r2SCAN+rVV10 gives an S atom (bonded to H and C, and to Zr of the surface; donating an H bond to O) of intact adsorbed MeSH on hydroxylated monoclinic ZrO2(-111), with 4.5 bridging OH per nm² (coverage 0.75 per nm²) (remark: at best metastable, as a reacted form is lower) a length of the S–H bond of 1.35 Å, a length of the S–C bond of 1.81 Å, a d(S–Zr_surf) of 2.85 Å, a r(H···O) as hydrogen-bond donor of 2.20 Å and a Δz above the uppermost heavy atom of the adsorbate-free surface of 1.2 Å. RPBE//r2SCAN+rVV10 gives the reaction H(surface) + HBr(g) → Br(surface) + H2(g) on 4H-SiC(0001) with each top Si singly capped by H, 3.1 H per nm² of which are replaced by Br (periodic surface cell, 0.98 nm² in area) (remark: r2SCAN+rVV10 missed its lab check on metals; on the hexagonally stacked one of this polytype's two terraces) an avg. reaction energy, zero to current coverage of -0.54 eV and a ΔE$_{r}$ averaged over the coverage interval starting at 1.0 nm⁻² and ending at this coverage of -0.54 eV. DFT-r2SCAN gives an extra Ti atom in amorphous Ti38B25N37 (relaxed from the largest voids, mean over sites) (remark: this method missed its lab check; a learned potential made the glass; other atoms move most in some hops; the glass settled further at some sites; single hops understate the barrier to diffusion) an energy barrier of the most facile single hop of 2.27 eV and an E$_{sol}$ at the TS of the minimum-barrier hop (vs. bulk Ti) of 0.62 eV. DFT-r2SCAN predicts that Pb-doped InP (F-43m, 6.25% of In sites substituted, 1.2×10²¹ cm⁻³) (periodically repeated neutral impurities, r2SCAN+rVV10 lattice of the pure host) (remark: not checked against measurements) has a direction-averaged linear strain of the lattice at zero stress of 0.490 %, a relative change in lattice parameter per unit dopant concentration of 4.00 Å³ and a calculated bandgap variation arising from impurity-induced lattice strain alone of -0.086 eV. r2SCAN+rVV10 predicts that a free-standing (001) film of 6 cation layers cut from polar orthorhombic (Pca21) Hf0.5Zr0.5O2 (polar axis c, Hf and Zr in alternate planes, 1×2 cell, with 2 × (OH⁻ added on the positive face and H⁺ added on the negative face), doped with 2 Sc for Hf and 1 O vacancy per 53 Å² cell, dopants in the outermost cation layer at the polarization's negative face) (remark: not checked against measurements; sensitive to the arrangement of H; the k-mesh can miss a band edge) has an ionization energy I at the face with positive polarization charge of 6.61 eV, an ionization potential (IP) of the negative polar face of 5.58 eV, a P+ surface electron affinity of 2.71 eV, an electron affinity χ of the negatively poled surface of 1.68 eV and a calculated band gap (counting any surface states) of 3.90 eV. ωB97M-V/SMD//B3LYP-D4 gives neutral In–N bond hydrolysis in In(OH)F(H$_{2}$O)–NHIn(OH)$_{2}$(H$_{2}$O) (InN cluster model) in water (hydrolytic cleavage in neat water with 3 additional explicit waters) (remark: this method missed its lab check; the metal has fewer neighbors than in many solids, so may react far more easily than its film; the metal may hold too few waters; ωB97M-V's barriers on metals are below measured ones; forms with a further bridge, which can be much lower, were left out) a continuum solvation contribution to the Gibbs energy of activation at 25 °C of -23.2 kJ/mol, a zero-point vibrational energy (ZPVE) contribution to the Gibbs energy of activation at 25 °C of 1.0 kJ/mol, a thermal enthalpy term in the activation free energy at 25 °C of -4.3 kJ/mol and a -TΔS term in the Gibbs free energy barrier at 25 °C of 9.7 kJ/mol. rev-vdW-DF2 gives solid Al(C9H16NO2)3 (C9H16NO2 has SMILES CCOCCN=C(C)C=C(C)[O-]) (molecular crystal, sp. gr. P21/c, Z(primitive) = 4, assumed isotypic with the Ga analogue) (remark: this method missed its lab check on differences between like compounds; this functional's sublimation energies depend on the pseudopotentials) a static sublimation energy without vibrational contributions of 170.2 kJ/mol, a Δ$_{sub}$H at 298 K (approximated by static Δ$_{sub}$E − 2RT) of 165.3 kJ/mol, a cohesive energy of the crystal relative to unrelaxed molecules of 185.9 kJ/mol and a negative of the monomer deformation energy in the crystal (−E$_{def}$) of -15.7 kJ/mol. rev-vdW-DF2 gives Si$_{3}$H$_{8}$ adsorbed on the silicon-terminated (112) face of tetragonal WSi$_{2}$ already covered with 8.0 chlorine atoms per square nanometer (slab area 1.24 × 10⁻¹⁴ cm² per cell) (remark: the surface itself rearranges; the layer rearranges into a lower form than its reference; the layer has a lower arrangement that the search missed; may include a further rebuilding of the surface) a net adsorbate charge (Bader partitioning of the electron density) of 0.02 e, a ΔΦ (after minus before adsorption) of 0.04 eV and an ω$_{max}$ of the adsorbate (harmonic) of 2161 cm-1. RPBE//r2SCAN+rVV10 predicts that the reaction Sc(CF3COO)2* + F* + CF3COOH(g) → Sc(CF3COO)3* + HF(g) at a top Sc atom (originally bonded to 5 F) on ScF3(100) at its fivefold site (1.62 nm² cell) (remark: not checked against measurements; a state may be metastable; includes a rearrangement of the surface) has a reaction energy of the ligand's uptake of 1.06 eV. DFT-r2SCAN predicts that a Pt-for-In substitution ($\mathrm{Pt_{In}}$) in InP (total magnetic moment 2 μB for q = +1 and 3 μB for q = 0) (remark: the spin is unsure; such energies were too low in their lab check) has a vertical emission energy for radiative electron capture at charge state +1 of 0.71 eV, an optical ionization energy (vertical) for electron detrapping from charge 0 of 0.91 eV, a classical (Franck-Condon) emission energy for radiative hole capture at charge 0 of 0.12 eV and a vertical optical ionization energy, hole to the valence band, initial charge state +1 of 0.32 eV. RPBE gives interstitial C at the Σ5 (310)[001] symmetric tilt grain boundary in fluorite CoSi2 (1.12 solute atoms per nm²) (remark: not checked against measurements; a lower structure may exist) a segregation energy from the same sort of site in bulk CoSi$_{2}$ (negative if bound) at the most stable site of -1.21 eV. r2SCAN ΔSCF gives Ga on As's site next to Ga on As's site in zinc-blende GaAs [F-43m] (charge -2, atom: Ga with 4 Ga at 2.37 to 2.50 Å, part of the defect) (remark: such values missed their lab check, which had only other elements; one k-point can split like atoms by about 0.3 eV; less sure, as charge may have moved towards the hole) a Ga 2p binding energy shift with respect to the pristine bulk of -1.66 eV and a final-state term of the Ga 2p CLS (referenced to the defect-free bulk) of -0.41 eV. r2SCAN+rVV10 gives the band of the symmetric C-H stretch of CH3 bonded to Si (2 modes per cell) at the reacting site before the step O-H* + O-SiMe2(NMe2)* → (O)2SiMe2* + HNMe2 (earlier: SiMe2(NMe2)2 binds at O-H and loses NMe2 as HNMe2) on amorphous InGaZnO4 with 6.9 OH per nm² (1.2 nm² cell) (remark: such values missed their lab check in r2SCAN+rVV10; one small patch, and a learned potential made the glass) a lower end of the band's harmonic frequency range of 2998 cm-1 and a highest harmonic normal-mode frequency within the band of 3009 cm-1. r2SCAN on HSE06 geometries gives a Ca-for-Al substitution neighboring a Ge-for-Al substitution ($\mathrm{Ca_{Al}}$–$\mathrm{Ge_{Al}}$) in AlN (charge -1, spin 1/2, about C1 symmetry, nucleus: Ca with 5 N at 2.19 to 2.96 Å, part of the defect, 3.28 Å from the atom with the most spin) (remark: this charge is never the stable one) a ⁴³Ca quadrupolar coupling constant C$_{Q}$ of -1.17 MHz and a local spin population from Voronoi analysis of 0.001 electrons. r2SCAN+rVV10//rev-vdW-DF2 gives the cleavage of CH$_{2}$CCH$_{2}$* into CH$_{2}$CCH* and H* on Al/Cu-terminated η2-CuAl(001) (setting with b shortest and a longest) (remark: not checked against measurements) a Δ$_{r}$E for separately adsorbed species of 0.89 eV. r2SCAN on r2SCAN+rVV10 geometries gives a C atom (in C12H10Co2O6; bonded to O and Co; one of 5 alike) of reacted dicobalt hexacarbonyl tert-butylacetylene (rearranged) on O-covered Mo(110) (0.50 ML, threefold sites, 2×1) (at a coverage of 0.55/nm²) (remark: other products may be lower) a Bader effective charge of carbon in the ground state of 1.00 e, a Bader charge on C in the core-hole state, including the charge of the hole of 0.37 e, a number of electrons gained by the adsorbate on core-hole formation from Bader analysis, which overestimates the charge transfer of 0.82 and a range (max − min) of C 1s shifts over like atoms in the initial-state approximation of 0.46 eV. DFT-HSE06 gives Mn on Ga's site next to interstitial H in wurtzite GaN [P63mc] (net spin 3 μB at charge +2 and 4 μB at charge +1) (remark: the pair isn't bound at some charges; such energies were too low in their lab check) a vertical emission energy for radiative electron capture at charge state +2 of 2.19 eV and a vertical optical ionization energy, hole to the valence band, initial charge state +2 of 1.02 eV. DFT-r2SCAN gives Sr on Al's site in a stack of amorphous Al2O3 between Mo(110) electrodes with 6.2 more O per nm² (2.4 Å from the electrode's outer plane at interface 1, at a site bonded to 5 O, 8.9×10¹³ per cm²) (remark: one site in one model; only its sign was checked against measurements) a ΔΦ$_{B}$,n (> 0 when the effective work function increases) of 0.33 eV. TASK predicts that interstitial O near the interface of amorphous ZrO2 on amorphous SiO2 (0.6 Å into the amorphous ZrO2 from interface 1, bonded to 2 O at charge +2, bonded to 2 Si + 1 Zr at charge -2) (remark: one site in one model; a metastable level in HSE06; includes a wider rearrangement of the stack; the defect moves or rebonds away from this site; not converged with the cell's size; its depth differs with its charge; the same calculation in HSE06 missed its lab check) has an E$_{t}$ − E$_{v}$ (0/-1), a-ZrO$_{2}$ of 1.33 eV. r2SCAN+rVV10//rev-vdW-DF2 gives C$_{2}$H$_{5}$(ads) on Ir(111) at a preadsorbed hfac coverage of 1.9 nm⁻² (1.61 nm² cell, hfac: hexafluoroacetylacetonate) (remark: the same calculation in rev-vdW-DF2 missed its lab check on clean surfaces) a formation energy w.r.t. CH$_{4}$(g) + H$_{2}$(g) of 0.78 eV. DFT-r2SCAN predicts that a near-interfacial O vacancy in the am-Al$_{2}$O$_{3}$/ZnO(11$\bar{2}$0) heterostructure (2.3 Å into the ZnO from interface 1, total charge +2, reaction: H in the O vacancy + H on a nearby anion → the vacancy + H2) (remark: one path at one site in one model; the H2 is bound to the site; the end is hardly a minimum; not checked against measurements) has a reverse activation energy of 0.01 eV and a reaction energy of 1.08 eV. transition-state theory on r2SCAN+rVV10 gives a single Na adatom on Si(100)-(2×1), with one H on each dimer atom (remark: this method missed its lab check on barriers; may depend on the cell and k-mesh; only a scale, as the barrier is under 3 kT) a site-to-site jump frequency per path along the easiest direction at 25 °C of 4.3e+10 s⁻¹, a site-to-site jump frequency per path along the easiest direction at 100 °C of 7.8e+10 s⁻¹, a site-to-site jump frequency per path along the easiest direction at 250 °C of 1.5e+11 s⁻¹ and a site-to-site jump frequency per path along the easiest direction at 400 °C of 2.3e+11 s⁻¹. r2SCAN+rVV10 predicts that a Rh-for-Al substitution ($\mathrm{Rh_{Al}}$) in In$_{3}$AlAs$_{4}$ [#215] (alloy with ordered site occupancies) (remark: this charge state isn't settled) has a Bader charge on Rh for defect charge state q = 0 of -0.01 e and a Bader charge on Rh for defect charge state q = -1 of 0.01 e. DFT-r2SCAN gives F-substituted anatase TiO$_{2}$ (I41/amd) ([F] = 4.6×10²⁰ cm⁻³, 0.781% of O sites) (periodic charge-neutral doping, pristine r2SCAN lattice constants, SOC not included) (remark: the same calculation in HSE06 missed its lab check) a Fermi energy E$_{F}$ above the valence-band maximum (VBM) of 2.795 eV, a conduction-electron optical mass m$_{opt}$ of 0.791 m0 and a plasma energy E$_{p}$ without background dielectric screening of 0.893 eV. PBEsol ΔSCF on r2SCAN+rVV10 geometries gives an S atom (bonded to 2 Si and 2 Ti of the surface) of adsorbed atomic S on clean C54-TiSi$_{2}$(001) (at a coverage of 0.64/nm²) (remark: not checked against measurements; the thin slab distorts; the surface is metastable, as it has a lower form) a XPS chemical shift of S 2p3/2 vs. S bonded to 2 H in H$_{2}$S(g) (adsorbate-free surface work function added) of -3.81 eV. HSE06 on r2SCAN+rVV10 geometries predicts that Y/P co-substituted Pca2₁ HfO$_{2}$ (Y on 6.25% of cation sites, P on 6.25% of cation sites) (zero stress, single Hf$_{28}$Y$_{2}$P$_{2}$O$_{64}$ SQS, homogeneous polarization switching via the tetragonal phase) (remark: not checked against measurements; the path passes a structure below both polar states; the tetragonal structure is distorted) has a polarization reversal barrier of 49.3 meV per formula unit. optB88-vdW//rev-vdW-DF2 predicts that Ru(CO)$_{2}$ on the (0001) surface of ruthenium precovered with 11.8 oxygen atoms per nm² (slab area 1.02 × 10⁻¹⁴ cm² per cell) (remark: the same calculation in rev-vdW-DF2 missed its lab check on clean surfaces; a ligand is bound by another atom than usual) has a weakening of adsorption relative to the clean surface (positive if weaker) of 1.13 eV. DFT-r2SCAN gives near-interface N_O plus H in an a-HfO$_{2}$/a-In$_{3}$GaZn$_{2}$O$_{8}$ stack (at a depth of 2.6 Å in amorphous In$_{3}$GaZn$_{2}$O$_{8}$ from interface 1) (remark: one site in one model; includes a wider rearrangement of the stack; its depth differs with its charge; the passivant doesn't stay bonded at the defect; not checked against measurements) a H binding energy at fixed charge state q = +4 (free-atom reference, positive = bound) of 2.90 eV and a H binding energy at fixed charge state q = +3 (free-atom reference, positive = bound) of 3.48 eV. r2SCAN with HSE06 band edges predicts that a Rh-for-Ti substitution ($\mathrm{Rh_{Ti}}$) in Pb$_{2}$ZrTiO$_{6}$ [#160] (remark: such peaks were too low in GaN) has an emission peak energy for radiative electron capture in charge state 0 of 2.03 eV. harmonic transition-state theory on rev-vdW-DF2 predicts that the elementary reaction SiCl$_{2}$N(CH$_{3}$)$_{2}$* → N(CH$_{3}$)$_{2}$* + SiCl$_{2}$* on the Sc–Si termination of ScSi(010) (indices for a cell with c < a < b) (remark: this method missed its lab check on barriers; further bonds break past the saddle) has a log10(k$_{f}$/s⁻¹) at 200 °C of 4.3, a log10(k$_{f}$/s⁻¹) at 300 °C of 5.8, a log10(k$_{f}$/s⁻¹) at 400 °C of 6.9 and a common logarithm of the rate constant of the back reaction in s⁻¹ per site, at 300 °C and unit coverages of 3.1. r2SCAN+rVV10 predicts that a Si atom (in Cl4Si2; bonded to 2 Cl and Si, and to O of the surface; one of 2 alike) of reacted Si2Cl6 (split into Cl4Si2 (on Cu and O) and 2 × Cl (on Cu)) on bare Cu2O(111) (coverage 0.81 per nm²) (remark: another termination may be more stable; the surface is metastable, as it has a lower form; other products may be lower) has a smallest bond length d(Si–Cl) of 2.03 Å, a longest Si-Cl bond distance of 2.14 Å, a bond length d(Si-Si) of 2.33 Å, a d(Si–O_surf) of 1.61 Å and a Δz above the uppermost heavy atom of the adsorbate-free surface of 1.7 Å. transition-state theory with Eckart tunneling on PBE0-D3(BJ)//ωB97X-D3(BJ) predicts that the gas-phase reaction Hf(MeCp)2(CH3)2 + SiH(NH2)3 → HfH(MeCp)2(CH3) + Si(CH3)(NH2)3 (second reactant: a molecular model of a hydride on nitride; surface modeled: silicon nitride) (remark: not checked against measurements) has a log10 k at 100 °C (high-pressure limit, k in cm³ molecule⁻¹ s⁻¹) of -26.9, a log10 k at 200 °C (high-pressure limit, k in cm³ molecule⁻¹ s⁻¹) of -24.9, a log10 k at 300 °C (high-pressure limit, k in cm³ molecule⁻¹ s⁻¹) of -23.7 and a log10 k at 400 °C (high-pressure limit, k in cm³ molecule⁻¹ s⁻¹) of -22.8.